Computed values

According to r²SCAN, monoclinic AsS in C2/c (at 1.5 GPa) has a harmonic mean of the directional hole effective masses of 0.630 mₑ.
At the BEEF-vdW level, PbZnSSe in P63mc (remark: doubtful) shows a harmonic mean of the directional hole effective masses of 0.692 mₑ.
According to GGA-PBEsol, tetragonal AgGaS2 (-0.8% biaxial strain in the (110) plane) has a harmonic mean of the directional hole effective masses of 0.362 mₑ, a strain energy E_s of 1.045 meV atom⁻¹ and an average in-plane stress (tensile positive) of -0.914 GPa.
According to GGA-PBEsol, orthorhombic AgScSe2 in Ama2 has a harmonic mean of the directional hole effective masses of 0.607 mₑ.
At the LDA level, monoclinic CaCd2Cs2Te4 in C2/m shows a harmonic mean of the directional hole effective masses of 0.467 mₑ.
According to r2SCAN+rVV10+SOC, PbGeBr4 in C2/m has a harmonic mean of the directional hole effective masses of 1.123 mₑ and a ΔE relative to C2 of 9.56 meV atom⁻¹.
According to GGA-PBEsol, monoclinic Li4Nb4O7S in Cm has a harmonic mean of the directional hole effective masses of 0.688 mₑ.
At the r²SCAN level, rhombohedral O3SiSn in R3m shows a harmonic mean of the directional hole effective masses of 0.483 mₑ and a highest zone-center phonon frequency of the computed cell of 805.4 cm^-1.
According to rev-vdW-DF2, trigonal HfS4Se4Zr3 in P3m1 has a harmonic mean of the directional hole effective masses of 0.291 mₑ.
At the r²SCAN level, rhombohedral LiLuS2 in R-3m (-3% biaxial strain in the (0001) plane) shows a harmonic mean of the directional hole effective masses of 0.534 mₑ, a strain energy E_s of 17.52 meV atom⁻¹ and an average in-plane stress (tensile positive) of -5.046 GPa.
According to PBEsol+D3, triclinic C4H5IN2O in P-1 (at 8 GPa) has a harmonic mean of the directional hole effective masses of 2.598 mₑ.
According to TASK, Ga2S2Te in I41md (+1% uniaxial strain along [100]) has a harmonic mean of the directional hole effective masses of 1.974 mₑ.
According to GLLB-SC, trigonal HgPbSSe in P3m1 has a harmonic mean of the directional hole effective masses of 0.587 mₑ.
According to GGA-PBEsol, monoclinic Ba2H3N3Sr4 in C2/m (remark: doubtful) has a harmonic mean of the directional hole effective masses of 1.471 mₑ.
According to GGA-PBEsol, CsPuCO5 in P63/mmc has a harmonic mean of the directional hole effective masses of 9.263 mₑ, a Voigt–Reuss–Hill shear modulus of 21.69 GPa, a VRH Young's modulus of 53.25 GPa, an elastic constant C11 of 107.1 GPa, an elastic constant C12 of 40.91 GPa and an elastic constant C13 of 15.26 GPa.
At the GGA-PBEsol level, Rb2CaMgSb2 in P-4m2 (+0.5% uniaxial strain along [001]) (remark: doubtful) shows a harmonic mean of the directional hole effective masses of 0.811 mₑ.
According to GLLB-SC, SiO2 in P6222 (remark: doubtful) has a harmonic mean of the directional hole effective masses of 5.269 mₑ.
According to GGA-PBEsol, Ag3NO3Se in R3c (+1% uniaxial strain along [1-100]) (remark: doubtful) has a harmonic mean of the directional hole effective masses of 1.366 mₑ.
At the HSE level, monoclinic AgGaS3Zn in Cm (remark: doubtful) shows a harmonic mean of the directional hole effective masses of 1.074 mₑ.
According to SCAN+rVV10, triclinic C7H7IN2S in P-1 (at 2 GPa) has a harmonic mean of the directional hole effective masses of 1.959 mₑ.
According to LDA, rock-salt CsF in Fm-3m has a harmonic mean of the directional hole effective masses of 1.567 mₑ.
According to GFN1-xTB (tight binding), brookite (O2Ti) (-0.75% uniaxial strain along [100]) has a harmonic mean of the directional hole effective masses of 2.991 mₑ, a strain energy E_s of 0.241 meV atom⁻¹ and a uniaxial normal stress (compression negative) of -1.091 GPa. As measured, unstrained O2Ti (anatase, I41/amd) has a hole mass of 0.8 m_e (298 K).
According to r²SCAN, monoclinic Ge8Mg3O20Zn in Pm has a harmonic mean of the directional hole effective masses of 2.063 mₑ and a median of the optical transition energies of 11.03 eV.
At the r2SCAN+rVV10 level, orthorhombic OSn in Pmn21 shows a harmonic mean of the directional hole effective masses of 0.740 mₑ.
At the LAK level, orthorhombic Al4N5Sc in Immm (-2.4% biaxial strain in the (001) plane) shows a harmonic mean of the directional hole effective masses of 0.525 mₑ, a strain energy E_s of 21.49 meV atom⁻¹ and an average in-plane stress (tensile positive) of -16.66 GPa.
At the GGA-PBEsol level, Ag2MgI4 in Cmmm (remark: doubtful) shows a harmonic mean of the directional hole effective masses of 0.372 mₑ.
According to rVV10, monoclinic C8H10N2 in P21/c (at 6 GPa) (remark: doubtful: the cell isn't fully relaxed) has a harmonic mean of the directional hole effective masses of 1.322 mₑ.
According to GGA-PBEsol, wurtzite SeZn (+1.5% uniaxial strain along [11-20]) has a harmonic mean of the directional hole effective masses of 0.268 mₑ, a strain energy E_s of 1.185 meV atom⁻¹ and a uniaxial normal stress (compression negative) of 1.127 GPa. When unstrained SeZn (F-43m) is measured, the hole mass is 0.6 m_e (density-of-states).
At the vdW-DF2 level, tetragonal Be2CdSe4Zn in I-42m shows a harmonic mean of the directional hole effective masses of 0.292 mₑ.
At the LDA+SOC level, hexagonal NaNbS2 in P-6m2 (-2% biaxial strain in the (0001) plane) shows a harmonic mean of the directional hole effective masses of 0.688 mₑ.
According to r²SCAN, monoclinic Al2BaF10Sr in C2 (on the lattice of BaSrGa2F10) (remark: doubtful) has a harmonic mean of the directional hole effective masses of 7.653 mₑ.
At the r2SCAN+D3(BJ) level, trigonal In2SSe in P-3m1 shows a harmonic mean of the directional hole effective masses of 0.288 mₑ.